(001)-oriented monoclinic ZrO2 after surface hydroxylation (7.5 × 10¹⁴ OH/cm² in bridging sites), N atom (in C6H16HfN2; bonded to 2 C and Hf) of the adsorbed product of the step O-H* + O-Hf(NEtMe)3* → (O)2Hf(NEtMe)2* + HNEtMe (earlier: Hf(NEtMe)4 binds at O-H and loses NEtMe as HNEtMe), coverage 0.93 per nm² by r2SCAN+rVV10 (remark: the product may have lower forms) → bond length N-C 1.45 Å, bond length N-Hf 2.04 Å, height above the adsorbate-free surface's top heavy atom 2.7 Å
bare β-Si3N4 (10-10) surface, N atom (in C6H17HfN3; bonded to 2 C and Hf, and to Si of the surface) of reacted Hf(NMe2)4 (split into C6H17HfN3 (on N and Si), H (on N) and C2H6N (on Si)), coverage 0.76 per nm² by r2SCAN+rVV10 (remark: other products may be lower) → bond length N-C 1.48 Å, bond length N-Hf 2.54 Å, bond length N-Si (to the surface) 1.81 Å, height above the adsorbate-free surface's top heavy atom 2.2 Å
hydroxylated m-HfO2(-111) surface with terminal OH, bridging OH and H2O coverages of 2.3, 2.3 and 2.3 nm⁻², N atom (in C4H13N2Si; bonded to 2 C and Si) of the adsorbed product of the step O-H* + SiH(NMe2)3 → O-SiH(NMe2)2* + HNMe2, coverage 0.76 per nm² by r2SCAN+rVV10 (remark: the product may have lower forms) → bond length N-C 1.45 Å, bond length N-Si 1.71 Å, height above the adsorbate-free surface's top heavy atom 2.3 Å
bare Pt(111) surface, N atom (bonded to 2 C and Si, and to Pt of the surface; one of 2 alike) of intact adsorbed SiMe2(NMe2)2, coverage 0.94 per nm² by r2SCAN+rVV10 → bond length N-C 1.49 Å, bond length N-Si 1.81 Å, bond length N-Pt (to the surface) 2.24 Å, height above the adsorbate-free surface's top heavy atom 2.4 Å
bare Mo(110), N atom (bonded to C and W, and to Mo of the surface; one of 2 alike) of intact adsorbed W(NtBu)2(NMe2)2, coverage 0.65 per nm² by r2SCAN+rVV10 (remark: partly dissociated, with a bond stretched by over 18%; at best metastable, as a reacted form is lower) → bond length N-C 1.48 Å, bond length N-W 2.00 Å, bond length N-Mo (to the surface) 1.99 Å, height above the adsorbate-free surface's top heavy atom 2.3 Å